cubic Y<sub>2</sub>O<sub>3</sub> (space group Ia-3), Al–Zr complex (Al<sub>Y</sub>–Zr<sub>Y</sub>), charge +1, on the Y site with 6 O at 2.28 Å and the Y site with 6 O at 2.25 to 2.33 Å, atom: Zr with 6 O at 2.02 to 2.21 Å, part of the defect; r2SCAN ΔSCF (remark: such values missed their lab check, which had only other elements); ΔE<sub>B</sub>(Zr 3d) relative to Zr_Y (q = +1): -0.43 eV; initial-state component of the Zr 3d XPS chemical shift, referenced to zirconium substituting for yttrium in the +1 charge state: -0.48 eV; final-state contribution to the Zr 3d core-level shift relative to Zr on the Y site in charge state +1: 0.05 eV
α-Al<sub>2</sub>O<sub>3</sub>(0001) (hydroxylated, bridging OH: 15.3 nm⁻²), band of the O-H stretch of hydrogen-bonded OH bonded to two Al (the higher in wavenumber of 2 such; one mode per cell) at the reacting site before the step O-SiMe3* + ZnEt2 → O-ZnEt* + SiMe3Et (earlier: SiMe3(NMe2) binds at O-H and loses NMe2 as HNMe2), 1.4 nm² cell; PBEsol (remark: not checked against measurements; rough, from few k-points); per-cell infrared absorption intensity summed over x and y in the surface plane: 100 km/mol
GaAs, Ga–Si complex (Ga<sub>As</sub>–Si<sub>As</sub>), charge +1, spin 1, about Cs symmetry, nucleus: As with 4 Ga at 2.45 to 2.48 Å, 3.88 Å from the atom with the most spin, mean of 2 alike; DD-PBE0 on HSE06 geometries (remark: the ground state is unsure; the isotropic part lacks core polarization); Fermi contact hyperfine constant of ⁷⁵As: 11.2 MHz; axial hyperfine interaction parameter b for ⁷⁵As (where A∥ = a + 2b): 7.21 MHz
w-ZnO with 12.5% In and 6.25% compensating vacancies on the cation sublattice, stress-free, one quasi-random Zn39In6O48 cell, lowest unconstrained path found for polarization reversal in 48 formula units; r2SCAN (remark: not checked against measurements); energy barrier to polarisation reversal, ΔE<sub>b</sub>: 43.6 meV per formula unit
the reaction Mo(CH2CHCH2)Cp(CO)2* → Mo(cyclo[CCHCHCHCH])(CH2CHCH2)(CO)2* + H* on Mo(321) precovered with 10.8 O per nm², 1.67 nm² cell; rev-vdW-DF2 (remark: the barrier may be far too high, as the path may not begin at the reactant's lowest pose); length of the breaking C-H bond in the transition state: 1.47 Å; magnitude of the imaginary vibrational wavenumber at the saddle point, slab kept rigid: 974 cm⁻¹; net charge on the adsorbate at the saddle point (Bader partitioning): -1.64 e; ZPVE correction to the forward barrier height: -0.23 eV
complexation equilibrium [Ge(H<sub>2</sub>O)<sub>4</sub>]²⁺ + C<sub>2</sub>H<sub>3</sub>O<sub>2</sub>⁻ ⇌ [Ge(C<sub>2</sub>H<sub>4</sub>O<sub>2</sub>)(OH)(H<sub>2</sub>O)]⁺ + 2 H<sub>2</sub>O in water, ligand, in any protonation state: acetate; r2SCAN-D4/SMD//B3LYP-D4 with 12 explicit outer waters (remark: the same calculation in ωB97M-V/SMD missed its lab check; the method's mean absolute error on like measurements is 2.9 log units; a species may have a lower form); log10 of the stability constant at 25 °C: 5.0
3C-SiC (space group F-43m), Al–Al complex (Al<sub>Si</sub>–Al<sub>Si</sub>), 3C polytype, charge -1, spin 1/2, about C2v symmetry, nucleus: Al with 4 C at 1.96 to 2.01 Å, part of the defect, 2.01 Å from the atom with the most spin, mean of 2 alike; r2SCAN on HSE06 geometries; ²⁷Al quadrupolar coupling constant: 7.53 MHz; integrated spin magnetization in the atom's Voronoi volume: 0.027 electrons
SiHCl<sub>3</sub>* dissociation into SiHCl<sub>2</sub>* and Cl* on Si-terminated Mo<sub>3</sub>Si(110) with 14.8 preadsorbed F atoms per nm², 1.35 nm² cell; r2SCAN+rVV10//rev-vdW-DF2 (remark: the same calculation in rev-vdW-DF2 missed its lab check on clean surfaces' barriers; the layer has a lower arrangement that the search missed; the barrier may be too high, as the path starts above the reactants' lowest state; the surface itself rearranges; counts from the reactant's rearranged layer; the top may be too high, as its layer is in a higher form than the reactant's; may include a further rebuilding of the surface; a lower path may have been missed); transition-state energy referenced to the vapour-phase reactant: 3.00 eV